{"compound": "Y2Pd2Ge", "space_group": "Immm", "method": "PBEsol+DMFT", "largest lasting moment of a d shell in the paramagnet [μB]": 0.000, "largest instantaneous moment of a d shell [μB]": 0.748, "mass enhancement of the quasiparticles": 1.007}
{"compound": "tetragonal GaMnSn", "space_group": "No. 107", "system": "at the lattice parameters of MnAlSn", "method": "PBEsol+DMFT", "largest lasting moment of a d shell in the paramagnet [μB]": 0.992, "largest instantaneous moment of a d shell [μB]": 2.182, "mass enhancement of the quasiparticles": 2.071}
{"compound": "GaNV2 MAX phase", "method": "PBEsol+DMFT", "largest lasting moment of a d shell in the paramagnet [μB]": 0.216, "largest instantaneous moment of a d shell [μB]": 1.842, "mass enhancement of the quasiparticles": 1.328}
{"compound": "monoclinic GaNb", "space_group": "No. 11", "method": "PBEsol+DMFT", "largest lasting moment of a d shell in the paramagnet [μB]": 0.081, "largest instantaneous moment of a d shell [μB]": 1.736, "mass enhancement of the quasiparticles": 1.110}
{"compound": "perovskite LaNiO3", "space_group": "No. 167", "method": "PBEsol+DMFT", "largest lasting moment of a d shell in the paramagnet [μB]": 0.555, "largest instantaneous moment of a d shell [μB]": 1.344, "mass enhancement of the quasiparticles": 2.662}
{"compound": "RuRh3", "space_group": "P63/mmc", "method": "PBEsol+DMFT", "largest lasting moment of a d shell in the paramagnet [μB]": 0.229, "largest instantaneous moment of a d shell [μB]": 1.640, "mass enhancement of the quasiparticles": 1.241}
{"compound": "tetragonal PtV", "space_group": "No. 123", "system": "(100) biaxial strain, ε = +1.5%", "method": "PBEsol+DMFT", "largest lasting moment of a d shell in the paramagnet [μB]": 0.399, "largest instantaneous moment of a d shell [μB]": 1.962, "mass enhancement of the quasiparticles": 1.426}
{"compound": "Cs2KMoBrF5", "space_group": "I4mm", "system": "-3% biaxial strain in the (001) plane", "method": "PBEsol+DMFT", "largest lasting moment of a d shell in the paramagnet [μB]": 2.864, "largest instantaneous moment of a d shell [μB]": 2.972}
{"compound": "trigonal Cl6CsMoNa", "space_group": "No. 149", "system": "(0001) biaxial strain, ε = +1.2%", "method": "PBEsol+DMFT", "largest lasting moment of a d shell in the paramagnet [μB]": 1.876, "largest instantaneous moment of a d shell [μB]": 2.263}
{"compound": "hexagonal Al6FeGa2", "space_group": "No. 189", "method": "PBEsol+DMFT", "largest lasting moment of a d shell in the paramagnet [μB]": 0.363, "largest instantaneous moment of a d shell [μB]": 1.652, "mass enhancement of the quasiparticles": 1.405}
{"compound": "IrPt5Ni3", "space_group": "P31m", "method": "PBEsol+DMFT", "largest lasting moment of a d shell in the paramagnet [μB]": 0.404, "largest instantaneous moment of a d shell [μB]": 1.061, "mass enhancement of the quasiparticles": 1.543}
{"compound": "orthorhombic C2CaNi", "space_group": "No. 38", "method": "PBEsol+DMFT", "largest lasting moment of a d shell in the paramagnet [μB]": 0.035, "largest instantaneous moment of a d shell [μB]": 1.004, "mass enhancement of the quasiparticles": 1.140}